First-principles data

PBEsol ΔSCF on r²SCAN+rVV10 geometries run on OH-terminated m-HfO2(-111) (terminal OH: 2.3 nm⁻², bridging OH: 2.3 nm⁻²), surface Hf atom (bonded to 6 O, and to O of the adsorbate; 1.5 Å below the adsorbate-free surface's top heavy atom) beside the adsorbed product of the step O-H* + Hf(MeCp)2Me(OMe) → O-Hf(MeCp)2(OMe)* + CH4, coverage 0.76 × 10¹⁴ cm⁻² (remark: its lab check passed, but had no case like this; its calibration, in a metal, may not carry over; the product may have lower forms; less sure for a transition metal in a compound) finished: Hf 4f7/2 XPS binding energy referred to the vacuum level of the surface before adsorption and calibrated to a single measured peak = 21.14 eV
HSE06 ΔSCF on r²SCAN+rVV10 geometries run on low-cristobalite SiO2 (101) facet terminated by single silanols at 4.9/nm², Hf atom (in HHfI2O; bonded to O and 2 I, and to 2 O of the surface) of the adsorbed product of the step O-HfI3* + H2O → O-HfI2(OH)* + HI (earlier: HfI4 binds at O-H and loses I as HI), coverage 0.61 × 10¹⁴ cm⁻² (remark: its lab check passed, but had no case like this; its calibration, in a metal, may not carry over; the product may have lower forms; less sure for a transition metal in a compound) finished: Hf 4f7/2 XPS binding energy referred to the vacuum level of the surface before adsorption and calibrated to a single measured peak = 22.97 eV
HSE06 ΔSCF on r²SCAN+rVV10 geometries run on Si3N4(0001) (β phase, NH2: 6.0 nm⁻², NH: 6.0 nm⁻²), Hf atom (in C7H13HfN2; bonded to 2 N and 5 C, and to N of the surface) of the adsorbed product of the step N-Hf(C5H5)(NMe2)2* + NH3 → N-Hf(C5H5)(NH2)(NMe2)* + HNMe2 (earlier: HfCp(NMe2)3 binds at N-H and loses NMe2 as HNMe2), coverage 0.67 × 10¹⁴ cm⁻² (remark: its lab check passed, but had no case like this; its calibration, in a metal, may not carry over; the product may have lower forms; less sure for a transition metal in a compound) finished: Hf 4f7/2 XPS binding energy referred to the vacuum level of the surface before adsorption and calibrated to a single measured peak = 19.47 eV
PBEsol ΔSCF on r²SCAN+rVV10 geometries run on Ru(0001) slab with an ordered (2×2) overlayer of O adatoms in threefold hcp positions (¼ monolayer), Hf atom (bonded to H and 12 C) of intact adsorbed HfCp2Me2, coverage 0.99 × 10¹⁴ cm⁻² (remark: its lab check passed, but had no case like this; its calibration, in a metal, may not carry over; at best metastable, as a reacted form is lower; less sure for a transition metal in a compound) finished: binding energy E_b of the hafnium 4f7/2 level with respect to the Fermi energy after calibration to one experimental line = 15.66 eV